Task: estimate the PBEsol result for Si(111) with coverages θ_Cl = 2/3 and θ_H = 1/3 at strain ε = −2.5%.
Answer: grafting energy E_graft -0.437 eV per site